{"compound": "FeSb2O6", "space_group": "No. 136", "method": "PBEsol", "net magnetic moment μ [Bohr magnetons per atom]": 0.46}
{"compound": "gold tin antimonide Au2SnSb", "space_group": "No. 123", "system": "uniaxial strain ∥ [110]: +0.8%", "method": "LDA", "electronic density of states near the Fermi level (within about 0.2 eV) [states/eV per atom]": 0.449, "average Fermi velocity [10⁵ m/s]": 11.25}
{"compound": "intermetallic TaWCo3", "space_group": "No. 9", "method": "PBEsol", "electronic density of states near the Fermi level (within about 0.2 eV) [states/eV per atom]": 0.798}
{"compound": "CaSr2BaSb2O", "space_group": "No. 107", "method": "r2SCAN", "computed E_g (direct) [eV]": 1.254}
{"compound": "RuLaSrBaO6", "space_group": "No. 216", "method": "PBEsol", "remark": "not the ground state", "largest local magnetic moment (spin contribution) [μ_B]": 1.942}
{"compound": "potassium tantalum niobium oxide K2TaNbO6", "space_group": "No. 8", "system": "uniaxial strain ∥ [001]: +2%, transverse dimensions constant", "experimental value": "unstrained KTa0.5Nb0.5O3 (alloy): band gap 3.6 eV", "method": "r2SCAN", "computed band-gap energy [eV]": 2.54}
{"compound": "V2MnPbK2O8", "space_group": "No. 164", "method": "PBEsol", "remark": "doubtful", "effective mass of electrons [m_0]": 2.19}
{"compound": "FeCo2Rh", "space_group": "I4/mmm", "method": "BLYP", "remark": "doubtful: it includes the strain energy of another functional's geometry", "E_form [eV atom⁻¹]": 0.10}
{"compound": "iron platinum silicide Fe3Pt4Si", "space_group": "No. 139", "method": "PBEsol", "electronic density of states near the Fermi level (within about 0.2 eV) [states/eV per atom]": 0.708, "spin polarization ratio near the Fermi energy [%]": -45.31, "modulus of rigidity (Hill average) [GPa]": 83.82, "Hill-averaged Young's modulus [GPa]": 224.2, "elastic stiffness constant C11 [GPa]": 303.1, "elastic stiffness constant C12 [GPa]": 217.9}
{"compound": "ZnMg4SeTe4", "space_group": "No. 119", "system": "using the Cd4ZnSeTe4 cell parameters", "method": "r2SCAN", "computed band-gap energy [eV]": 2.25}
{"compound": "tin selenide Sn3Se4", "space_group": "No. 14", "method": "r2SCAN", "electronic density of states near the Fermi level (within about 0.4 eV) [states/eV per atom]": 0.274}
{"compound": "cadmium mercury zinc sulfide Cd2HgZnS4", "space_group": "No. 8", "method": "HSE06", "computed band-gap energy [eV]": 1.72}
{"compound": "ZrTa6C7", "space_group": "C2/m", "system": "+3% biaxial strain in the (001) plane, other dimensions held", "method": "SCAN", "electronic density of states near the Fermi level (within about 0.4 eV) [states/eV per atom]": 0.304}
{"compound": "hafnium zirconium niobium oxide HfZr2NbO8", "space_group": "No. 139", "method": "PBEsol", "mean atomic volume [Å³/atom]": 10.6}
{"compound": "intermetallic Au2Cu3", "space_group": "No. 166", "method": "SevenNet-l3i5 (machine-learned potential)", "elastic stiffness constant C44 [GPa]": 37.79, "Poisson's ratio ν_H in the Hill approximation": 0.406, "polycrystalline longitudinal sound velocity [km s⁻¹]": 3.620, "aggregate shear-wave velocity V_S [km s⁻¹]": 1.444, "Debye temperature Θ_D from the average sound velocity [K]": 199.0}
{"compound": "C16H8F6O6S2", "space_group": "No. 2", "method": "LDA", "remark": "doubtful", "effective mass of electrons [m_0]": 3.31}